{"formula": "Cd₅S₂SeTe₂", "sg": "Cm", "case": "neutral lithium interstitial, supercell of 30 atoms", "xc": "PBEsol0", "remark": "doubtful", "net spin moment of the cell [μB]": 0.000, "largest spin moment on one atom [μB]": 0.000}
{"formula": "Y₂AlGaO₆", "sg": "R3", "xc": "MACE-MPA-0 (machine-learned potential)", "bulk modulus [GPa]": 121}